Computed values

With r2SCAN, we obtain for strontium hexafluoroplumbate (SrPbF<sub>6</sub>) [R-3] a calculated smallest direct gap of 4.684 eV. Calculations on In<sub>2</sub>TeSeH<sub>2</sub> [P-6m2] with PET-OMat-S (machine-learned potential) yield a shear modulus (Hill average) of 9.46 GPa, a Young's modulus (Hill average) of 26.38 GPa, an elastic constant C11 of 69.92 GPa, an elastic constant C12 of 58.31 GPa, an elastic constant C13 of 21.97 GPa and an elastic constant C33 of 52.14 GPa. With r2SCAN, we obtain for Cs<sub>2</sub>K<sub>2</sub>BeAs<sub>2</sub> [R-3m] an energy of formation of -0.56 eV per atom. Calculations on AgZnSO<sub>4</sub>F [C2/c] with r²SCAN+D3(BJ)-ATM yield an energy of formation of -1.52 eV per atom. Calculations on MgZrRu<sub>4</sub> [F-43m] (+3% isotropic strain within the (001) plane) with OFR2 yield a volume of 16.1 Å³ per atom. Calculations on Mo3Al2GaSb3 [Fmm2] with PBEsol yield an energy of formation of -0.15 eV per atom. Calculations on B4PAsSb2 [R3m] (+0.5% uniaxial strain along [11-20]) with LDA yield a calculated band gap of 0.41 eV. Calculations on In5AlN6 [P31m] with PET-OMat-S (machine-learned potential) yield a mean lattice thermal conductivity at 300 K of 46.72 W/(m K), a lattice thermal conductivity across the c axis at 300 K of 45.16 W/(m K), a lattice thermal conductivity along the c axis at 300 K of 49.82 W/(m K) and a mean lattice thermal conductivity at 300 K with a single isotope of each element of 47.04 W/(m K). Calculations on BiAlF<sub>6</sub> [R-3] (under 16 GPa) with HSE06 yield a change in volume of -29.15 %. With PBE0, we obtain for KLaO<sub>2</sub> [P6<sub>3</sub>/mmc] an elastic constant C33 of 103.6 GPa, an elastic constant C44 of 16.15 GPa, a Poisson's ratio (Hill average) of 0.295, a longitudinal speed of sound in a polycrystal of 4.945 km/s, a transverse speed of sound in a polycrystal of 2.666 km/s and an elastic Debye temperature of 334.0 K. Calculations on NbWAl [Imma] with PET-OMat-S (machine-learned potential) (remark: without LO-TO splitting) yield a top optical phonon of 505 cm⁻¹. With r2SCAN, we obtain for Ta<sub>2</sub>NbAsB<sub>2</sub> [Amm2] a density of 10.58 g/cm³, a mean distance to the nearest neighbour of 2.383 Å, a lattice constant a of 3.174 Å, a lattice constant b of 9.899 Å, a lattice constant c of 5.510 Å and a mean distance from the B site to its 6 nearest neighbours of 2.387 Å. With PBEsol, we obtain for HgGeO3 [R-3c] a shear modulus (Hill average) of 91.70 GPa, a Young's modulus (Hill average) of 237.1 GPa, a highest zone-centre vibration of the computed cell of 681.0 cm⁻¹, a Poisson's ratio (Hill average) of 0.293, a longitudinal speed of sound in a polycrystal of 5.615 km/s and a transverse speed of sound in a polycrystal of 3.040 km/s. Calculations on LaPd<sub>2</sub>Al [R-3m] with mBEEF yield a density of states within about 0.2 eV of the Fermi level of 0.564 states/eV per atom and a mean Fermi velocity of 5.310 10⁵ m/s. Calculations on CaBi2S2O2 [Cm] with SevenNet-0 (machine-learned potential) yield a shear modulus (Hill average) of 7.61 GPa, a Young's modulus (Hill average) of 19.32 GPa, a highest zone-centre vibration of the computed cell of 428.0 cm⁻¹, a Poisson's ratio (Hill average) of 0.270, a longitudinal speed of sound in a polycrystal of 2.161 km/s and a transverse speed of sound in a polycrystal of 1.212 km/s. Calculations on Sr<sub>2</sub>Ca<sub>2</sub>Bi<sub>2</sub>S [I4/mmm] (-1.5% uniaxial deformation along [001]) with evGW0@r²SCAN yield a calculated band gap of 1.40 eV. With rSCAN, we obtain for HfZrCS [P-6m2] a density of states within about 0.2 eV of the Fermi level of 0.188 states/eV per atom. Calculations on BeAu<sub>2</sub>SiTe<sub>4</sub> [I-4] with revPBE0 yield a calculated smallest direct gap of 1.645 eV. Calculations on Rb2KTeF [P4/mmm] with r2SCAN yield a calculated band gap of 2.71 eV. With HSE06, we obtain for TaSi<sub>4</sub>GeC<sub>4</sub> [Cm] a volume of 12.5 Å³ per atom. Calculations on ordered RbAuSe<sub>0.5</sub>S<sub>1.5</sub> [Amm2] with r2SCAN yield an energy of formation of -0.72 eV per atom. With PET-MAD-S 1.6 (machine-learned potential), we obtain for PbGe<sub>4</sub>C [P3m1] an elastic constant C44 of 4.71 GPa and a Poisson's ratio (Hill average) of 0.343. Calculations on Sr4SSe3 [P4/mmm] with TM yield a calculated band gap of 2.23 eV. Calculations on Ba<sub>3</sub>Au<sub>2</sub>Zn<sub>2</sub>As<sub>4</sub> [P-3m1] with PBEsol yield an energy of formation of -0.79 eV per atom. Calculations on InAlO3 [R3m] with PBEsol (remark: doubtful) yield a hole mass (harmonic mean over directions) of 1.472 m_e. With LDA, we obtain for HfAg<sub>2</sub>Zn [Fm-3m] an energy of formation of -0.11 eV per atom. With rev-vdW-DF2, we obtain for ordered In<sub>0.375</sub>Ga<sub>0.625</sub>As [R3m] (remark: doubtful: it includes the strain energy of another functional's geometry) an energy of formation of -0.23 eV per atom. With SevenNet-0 (machine-learned potential), we obtain for PdGaO<sub>2</sub> [R-3m] an energy of formation of -1.23 eV per atom. With mBEEF, we obtain for La<sub>2</sub>PdZn [Amm2] (remark: doubtful: it includes the strain energy of another functional's geometry) an energy of formation of -0.61 eV per atom. Calculations on La2ZnNiO6 [R-3] with GW (G₀W₀@HSE06) yield a calculated band gap of 2.89 eV. Calculations on Nb<sub>2</sub>TiMo<sub>4</sub> [R3m] with r2SCAN yield a resistivity at 300 K of 15.4 μΩ cm. With HISS+SOC, we obtain for La<sub>2</sub>PTe [P4/mmm] a calculated band gap of 0.00 eV.